[PET-OMat-S (machine-learned potential)] RbAlO2 (rubidium aluminate) (Fd-3m, no. 227): aggregate compressional wave velocity VP = 6.349 km s⁻¹, aggregate shear-wave velocity VS = 3.418 km s⁻¹, Debye temperature (elastic) = 444.5 K
[MACE-MPA-0 (machine-learned potential)] MgIn3 (Pm-3m, no. 221): aggregate compressional wave velocity VP = 2.828 km s⁻¹, aggregate shear-wave velocity VS = 1.222 km s⁻¹, Debye temperature (elastic) = 140.3 K
[PBEsol] LuRhCo (Imma, no. 74): aggregate compressional wave velocity VP = 4.270 km s⁻¹, aggregate shear-wave velocity VS = 2.210 km s⁻¹, Debye temperature (elastic) = 296.8 K
[MEAM (force field)] Mg (Fm-3m): aggregate compressional wave velocity VP = 5.929 km s⁻¹, aggregate shear-wave velocity VS = 3.242 km s⁻¹, Debye temperature (elastic) = 377.4 K [experimental value: Mg (P63/mmc): longitudinal speed of sound 5.77 km/s (ultrasonic), transverse speed of sound 3.05 km/s (drawn, annealed); Mg (phase not stated): Debye temperature 400 K (limit as T approaches 0 K)]
[PET-OMat-S (machine-learned potential)] BaAl2 (Fd-3m, no. 227): aggregate compressional wave velocity VP = 4.793 km s⁻¹, aggregate shear-wave velocity VS = 3.049 km s⁻¹, Debye temperature (elastic) = 337.1 K
[MACE-MPA-0 (machine-learned potential)] Eu3Pd4In4 (I-43m): aggregate compressional wave velocity VP = 3.210 km s⁻¹, aggregate shear-wave velocity VS = 1.339 km s⁻¹, Debye temperature (elastic) = 153.1 K
[MACE-MPA-0 (machine-learned potential)] rock-salt InN (Fm-3m): aggregate compressional wave velocity VP = 5.986 km s⁻¹, aggregate shear-wave velocity VS = 3.373 km s⁻¹, Debye temperature (elastic) = 475.9 K [experimental value: InN (P63mc): Debye temperature 660 K (298 K)]
[r2SCAN] SnGe7 (P-43m), on the lattice of SnSi7: aggregate compressional wave velocity VP = 5.469 km s⁻¹, aggregate shear-wave velocity VS = 2.992 km s⁻¹, Debye temperature (elastic) = 355.9 K
[PET-OMat-S (machine-learned potential)] Fe (iron) (Fm-3m, no. 225): aggregate compressional wave velocity VP = 5.189 km s⁻¹, aggregate shear-wave velocity VS = 3.335 km s⁻¹, Debye temperature (elastic) = 500.8 K [experimental value: Fe (Im-3m): transverse speed of sound 3.22 km/s (soft iron); Fe (bcc, Im-3m): longitudinal speed of sound 5800 m/s; Fe (phase not stated): Debye temperature 477 K (from elastic constants, 0 K limit)]
[GFN1-xTB (tight binding)] zinc-blende Si0.5Ge0.5: aggregate compressional wave velocity VP = 5.964 km s⁻¹, aggregate shear-wave velocity VS = 3.290 km s⁻¹, Debye temperature (elastic) = 383.0 K
[GFN1-xTB (tight binding)] MgCdGa4O8 (F-43m): aggregate compressional wave velocity VP = 4.899 km s⁻¹, aggregate shear-wave velocity VS = 2.361 km s⁻¹, Debye temperature (elastic) = 349.2 K
[PET-MAD-S 1.6 (machine-learned potential)] Al (aluminum): aggregate compressional wave velocity VP = 6.669 km s⁻¹, aggregate shear-wave velocity VS = 3.334 km s⁻¹, Debye temperature (elastic) = 442.5 K [experimental value: longitudinal speed of sound 6400 m/s (298 K), transverse speed of sound 3.1 km/s (273 K), Debye temperature 394 K (fcc, mean value)]